Q: What does r2SCAN+rVV10 give for the reaction O-H* + HfCl4 → O-HfCl3* + HCl at a full inhibitor layer of aniline (bound by aniline + OH* → C6H6N* + H2O; 3.9 per nm²), less one molecule per cell, on amorphous Ta$_2$O$_5$ surface with an OH density of 4.7 nm⁻² (1.27 nm² supercell) (remark: one patch of a glass that a learned potential made; the slab has a lower form)?
A: The Bader atomic charge of the O atom taking part in the reaction, at the transition state is -1.25 e, the Bader atomic charge of the H atom taking part in the reaction, at the transition state is 0.47 e, the Bader atomic charge of the Hf atom taking part in the reaction, at the transition state is 2.47 e and the Bader atomic charge of the Cl atom taking part in the reaction, at the transition state is -0.54 e.

Task: estimate the PBE0-D3(BJ)/SMD//B3LYP-D4 result for the aqueous cleavage of the Sb-O bond of Sb(OH)2-OSb(OH)2 (a cluster model of the native oxide of a III-V compound of Sb) by HF2⁻ (with 3 extra explicit water molecules and 1 M etchant, via an associative route) (remark: this method missed its lab check; the change with temperature is unreliable).
Answer: per-bond log10 TST rate (rate in s⁻¹) for 1 M etchant at T = 80 °C 6.9

Task: estimate the transition-state theory on rev-vdW-DF2//r2SCAN+rVV10 result for the etch step (*Si)3Si• + HCl(g) → (*Si)3SiCl + H(g) (the dangling bond taking Cl from HCl) on Si(111) with one F bonded to every outermost Si atom (1.15 nm² surface cell) (remark: r2SCAN+rVV10 missed its lab check on barriers; semilocal DFT tends to lower or remove radicals' barriers).
Answer: log10 of the rate of passing over the activation barrier in s⁻¹ per available site, gas reactant at 1 Torr, 25 °C -4.2, log10 of the rate of passing over the activation barrier in s⁻¹ per available site, gas reactant at 1 Torr, 250 °C -0.6, log10 of the rate of passing over the activation barrier in s⁻¹ per available site, gas reactant at 1 Torr, 600 °C 1.5, log10 of the surface reaction rate constant in s⁻¹ at 25 °C, from the adsorbed state 1.2 and log10 of the surface reaction rate constant in s⁻¹ at 250 °C, from the adsorbed state 6.1

Task: estimate the r2SCAN+rVV10 result for wurtzite ZnO with Ca on 8.33% of the cation sites ((0001) film at -1% biaxial strain, one quasi-random Zn44Ca4O48 cell) (remark: not checked against measurements).
Answer: √(C$_{33}$^D/ρ) 6.44 km s⁻¹

Q: What does HSE06 on r2SCAN+rVV10 geometries give for a freestanding (001)-oriented ZrO$_2$ thin film 6 cation layers thick, cut from the ferroelectric orthorhombic Pca2_1 phase (polar axis along c, under +1.5% biaxial strain, 1 OH⁻ adsorbed on the positive surface and 1 H⁺ on the negative surface per 27 Å² cell) (remark: not checked against measurements; sensitive to the arrangement of H)?
A: The E$_{vac}$(P+ face) − E$_{vac}$(P− face) is 0.26 eV.

Task: estimate the LAK ΔSCF on r2SCAN geometries result for an In atom (with a share of the trapped electrons; neighbours O at 2.08, 2.11, 2.29 and 2.32 Å; nearest metal In at 2.84 Å; 2.73 Å from the defect) at interstitial H (charge -1; as a hydroxyl; nearest metals In at 2.6 Å, In at 2.6 Å, In at 2.7 Å, Ga at 2.8 Å and Ga at 2.9 Å) in In-Ga-O in the amorphous phase (In:Ga at. ratio 3:1) (remark: not checked against measurements; a learned potential made the glass; it may ionize in a larger cell; metals trap two of the electrons, and in HSE06 such forms are almost never as stable as charge +1; without the cell's charged background, about 0.2 eV higher per unit of positive charge).
Answer: In 3d core-level shift (CLS) from the mean In binding energy in the pristine film -0.08 eV

Q: What does harmonic transition-state theory on optB88-vdW//rev-vdW-DF2 give for the reaction Ir(cyclo[C(CHCH3)CHCHCHCH])(CO)2* → Ir(CO)2* + cyclo[C(CHCH3)CHCHCHCH]* on Ir(111) (remark: the same calculation in rev-vdW-DF2 missed its lab check on barriers)?
A: The log10 of the rate constant of the forward reaction in s⁻¹ at 200 °C is 6.5, the log10 of the rate constant of the forward reaction in s⁻¹ at 300 °C is 7.7, the log10 of the rate constant of the forward reaction in s⁻¹ at 400 °C is 8.5 and the log10(k$_{rev}$/s⁻¹) at 300 °C, per site at unit coverages is 5.1.

Q: What does optB88-vdW//rev-vdW-DF2 give for the step from cyclo[C(CHCH$_2$)CHCH(O)CHCHCH]* and O* (initial state) to cyclo[C(CCH$_2$)CHCH(O)CHCHCH]* and OH* (final state) on the Mo(111) facet (remark: not checked against measurements)?
A: The ΔE of reaction with adsorbates at infinite separation is 0.68 eV.

Task: estimate the ωB97X-D3(BJ) result for the reactant complex of the gas-phase reaction Al(CH3CH(CH3)O)(CH3)2 + Si(NH2)(OSiH3)3 → Al(NHSi(OSiH3)3)(CH3)2 + CH3CH(CH3)OH (singlet; second reactant: a molecular model of an amino group on oxide; surface modeled: silicon oxynitride).
Answer: ΔS(298 K, 1 bar) relative to separated reactants -259.2 J/(mol K) and Hirshfeld charge of the first reactant fragment -0.20 e

Task: estimate the r²SCAN result for a Ga atom (bonded to 4 O; 1.80 Å from the defect) at an O vacancy (charge 0; the missing O was bonded to 2 Ga and 1 Zn; nearest metals Ga at 1.7 Å, Ga at 1.8 Å, Zn at 1.9 Å, Zn at 2.9 Å and Zn at 3.6 Å) in reduced-density amorphous InGaZnO$_4$ (ρ = 5.24 g cm⁻³) (remark: not checked against measurements; a learned potential made the glass; with the core hole its sign may differ).
Answer: Ga 1s BE shift (initial state only) vs. mean Ga BE of the defect-free film 0.45 eV and Ga 1s binding energy shift without final-state effects, relative to the same atom in the absence of the defect 0.43 eV

Q: What does DD-PBE0 give for a peroxide center from intrinsic hole trapping (q = +2) in amorphous indium-gallium-zinc oxide with a metal atom ratio of 1:3:2 (residing within a few Å of an O atom with states at the top of the valence band, original first shell: 1 Ga at 1.82 Å, 2 Zn at 1.91 and 2.07 Å) (remark: a learned potential made the glass; not checked against measurements, and a related check on crystals missed; a single hole may be bound too weakly; one site in one model)?
A: The effective two-electron correlation energy (U_eff) is -0.92 eV.

Q: What does PBE0-D3(BJ)//ωB97X-D3(BJ) give for the gas-phase dissociation SbCl2(OMe) → SbCl2 + OCH3 (remark: not checked against measurements)?
A: The bond dissociation energy (BDE) at 0 K is 2.93 eV.

Task: estimate the rev-vdW-DF2 result for H(ads) on tetragonal MoSi$_2$(112) with Si termination and 7.3 N(ads) per nm² already present (surface cell area 1.24 nm²) (remark: this method missed its lab check on clean surfaces; the surface itself rearranges; the layer has a lower arrangement that the search missed; may include a further rebuilding of the surface).
Answer: formation energy referenced to gas-phase H$_2$ -0.54 eV and change in E$_{ads}$ with respect to the pristine surface (positive = less strongly bound) -0.02 eV

Q: What does B3LYP-D4/C-PCM give for the transition state in the aqueous cleavage of the As-O bond of As(OH)2-OAs(OH)2 (a cluster model of the native oxide of a III-V compound of As) by H3PO4 (3 further explicit waters, etchant at 1 mol/L, direct path with no adduct; at this point: As-O forms and As-O breaks)?
A: The As-O bond distance (bond to the leaving group) is 2.129 Å, the magnitude of the imaginary wavenumber is 53 cm⁻¹, the arsenic–oxygen separation along the forming bond is 2.318 Å and the ∠(incoming group···central atom–leaving group) is 173 deg.

Task: estimate the a collision-limit estimate on PBE0-D3(BJ) result for the gas-phase reaction GeCpMe3 → GeMe3 + Cp (remark: not checked against measurements).
Answer: upper-limit estimate of log10(k$_∞$ / s⁻¹) at T = 200 °C -9.7, upper-limit estimate of log10(k$_∞$ / s⁻¹) at T = 300 °C -4.6 and upper-limit estimate of log10(k$_∞$ / s⁻¹) at T = 400 °C -1.0

Q: What does DD-RSH-CAM give for a Ru atom occupying a Pb lattice site in tetragonal TiPbO$_3$?
A: The shortest Ru–O bond length, q = +4 is 1.58 Å, the Δr(Ru) from the lattice site, q = +4 is 0.79 Å, the shortest Ru–O bond length, q = +1 is 1.93 Å, the Δr(Ru) from the lattice site, q = +1 is 1.14 Å, the shortest Ru–O bond length, q = 0 is 2.01 Å and the Δr(Ru) from the lattice site, q = 0 is 1.19 Å.

Q: What does ωB97M-V//ωB97X-D3(BJ) give for the gas-phase dissociation P(tBu)Cl2 → PCl2 + tBu (remark: not checked against measurements)?
A: The bond dissociation energy (BDE) at 0 K is 2.79 eV.

Q: What does ωB97M-V/SMD//B3LYP-D4 give for the aqueous cleavage of the Sb-O bond of Sb(OH)2-OSb(OH)2 (a cluster model of the native oxide of a III-V compound of Sb) by H3PO4 (3 further explicit waters, etchant at 1 mol/L, associative path) (remark: this method missed its lab check; no saddle was found, so a constrained structure stands in for it)?
A: The ΔE(TS2, Sb–O cleavage) relative to separated reactants is -55.8 kJ mol⁻¹.

Task: estimate the CCSD(T) with measured sublimation enthalpies and rev-vdW-DF2's formation energy of the solid result for the reaction TiBr4(g) + 7/2 [AlI3]2(g) + 13/2 H2(g) → Al3Ti(s) + 4 AlBrI2(g) + 13 HI(g).
Answer: ΔH(298 K) of reaction 14.62 eV

Task: estimate the r2SCAN+rVV10 result for the reaction C4H7O2* + H* → nPrCOOH at a full inhibitor layer of butanoic acid (bound by nPrCOOH + OH* → C4H7O2* + H2O; 4.5 per nm²) on amorphous Al$_2$O$_3$ surface with an OH density of 7.2 nm⁻² (1.11 nm² supercell) (remark: one patch of a glass that a learned potential made; the slab has a lower form).
Answer: H–O separation at the saddle point for the bond that forms 1.01 Å, d$_{TS}$(O–H) of the bond cleaved in the reaction 3.01 Å, shorter of the two scissile oxygen–aluminum bond distances at the transition state 1.91 Å, oxygen–aluminum distance in the transition state for the longer of the two such bonds broken in the reaction 2.66 Å, lower limit on the imaginary-mode wavenumber at the TS 124 cm⁻¹ and E$_a$(with ZPE) − E$_a$(without ZPE) -0.07 eV

Q: What does HSE06 (relaxed in HSE06) give for hydrogen interstitial defect in amorphous In-Ga-Zn oxide of metal composition In:Ga:Zn = 3:2:1 (174-atom model no. 4) (remark: a learned potential made the glass; the activation energy is too high, to judge by measurements)?
A: The minimax barrier for long-range diffusion starting at the lowest-energy site, charge state +1 is 1.30 eV.

Task: estimate the r2SCAN+rVV10 result for the reaction Ti-O + H2O → Ti-OH + H-O of one molecule with one Ti-O bond in amorphous TiO$_2$ network (pre-reaction complex at one 1.92 Å bond chosen for its low TS energy, attacked Ti coordinated by 5 O, leaving O by 3 Ti at 105° and 114° to that bond) (remark: a learned potential made the glass; other bonds change too).
Answer: Bader atomic charge Q of the attacked titanium centre 2.31 e, AIM charge on the departing oxygen atom -1.18 e, q$_{Bader}$(O of the molecule) -1.30 e and Bader charge on the transferred H atom 0.67 e

Q: What does PBE0-D3(BJ)/SMD//B3LYP-D4 give for Si-N bond breaking by H2O (H$_2$SO$_4$-assisted, aqueous, Si3N4 cluster model SiF$_3$-N(SiH$_3$)$_2$) (extra explicit H2O: 3, etchant: 1 mol/L, preassociated, mechanism: associative) (remark: this method missed its lab check)?
A: The free energy of adduct intermediate IM3 with respect to the isolated reactants at 25 °C is 7.0 kJ mol⁻¹, the Gibbs energy of the fourth transition state relative to the separated reactants (Si-O breaks and 2 H transfers, 25 °C) is 47.4 kJ/mol, the G$_{rel}$ of the 4th intermediate (adduct, 25 °C, separated reactants as reference) is 16.7 kJ mol⁻¹, the Gibbs free energy of the fifth transition state (Si–N bond cleavage) relative to the separated reactants at 25 °C is 28.1 kJ mol⁻¹ and the relative free energy of the product complex (PC) at 25 °C, with the sum of the isolated reactants set to zero is -13.0 kJ mol⁻¹.

Task: estimate the r2SCAN on r2SCAN+rVV10 geometries result for intact adsorbed (3-aminopropyl)triethoxysilane on hydroxylated monoclinic HfO2(-111), with 2.3 terminal OH and 2.3 bridging OH per nm² (coverage 0.76 per nm²) (remark: partly dissociated, with a bond stretched by over 18%; a bond of the surface opens).
Answer: adsorbate-induced vacuum level shift relative to the adsorbate-free surface -0.81 eV